DFT results

Formula  Space group  Case  Method  Remark  Result
orthorhombic barium metaniobate  C222$_{1}$, #20  V$_\text{O}$, site 8c at -0.0 0.16 0.61  r2SCAN with HSE06 band edges  further charges may be stable; The perfect crystal gains by a distortion that a defect or a carrier set off in another calculation, so it is probably unstable at 0 K, and these numbers are for the undistorted form  full width at half maximum of the emission band at 300 K for hole capture at charge +1 0.67 eV
ZnMo$_{2}$O$_{7}$  P2$_{1}$, #4  V$_\text{O}$, site 2a at 0.25 0.79 0.41  r2SCAN with HSE06 band edges  From another starting structure this defect rearranged the whole cell, so a lower form exists, its energies are upper limits, and its levels may be wrong  full width at half maximum of the emission band at 300 K for hole capture at charge +1 0.74 eV
SrYF$_{5}$  C2/c, #15  Li$_\text{Sr}$  r2SCAN with HSE06 band edges  further charges may be stable  emission linewidth at 300 K for electron capture by the 0 charge state 1.07 eV
ordered Mg$_{0.25}$Cd$_{0.75}$S  P-43m, #215  V$_\text{Mg}$  r2SCAN+rVV10 with HSE06 band edges  further charges may be stable  emission linewidth at 300 K for electron capture by the -1 charge state 0.43 eV
Rb2Cd(SeO3)2  R-3m  Li on Cd's site  r2SCAN with HSE06 band edges  further charges may be stable  emission linewidth at 300 K for electron capture by the 0 charge state 0.69 eV
CdC$_{4}$N$_{2}$H$_{4}$Cl$_{2}$  C2/m, #12  Se$_\text{Cl}$  r2SCAN+rVV10 with HSE06 band edges  -  full width at half maximum of the emission band at 300 K for hole capture at charge -1 0.43 eV
RbTi2Br9  P2/c  Nb on Ti's site  r2SCAN+rVV10 with HSE06 band edges  -  full width at half maximum of the emission band at 300 K for hole capture at charge 0 0.38 eV
ZnBe$_{2}$Se$_{3}$  Cc, #9  F$_\text{Se}$, site 4a at 0.14 0.1 0.39  r2SCAN with HSE06 band edges  -  emission linewidth at 300 K for electron capture by the 0 charge state 0.58 eV